Formula  Space group  Case  Method  Remark  Result
Cd5 Pb1 Se2 Sn4 Te8  Amm2  -  PET-OMAD-S (machine-learned potential)  -  E_form -0.30 eV atom⁻¹
As1 In4 P2 Sb1  Pm  neutral antimony-on-indium antisite defect (Sb_In) (site 7 of 8), 32-atom cell, μ_i = μ_i(pure element)  BEEF-vdW  doubtful: it includes the strain energy of another functional's geometry  defect formation enthalpy ΔH_f 1.73 eV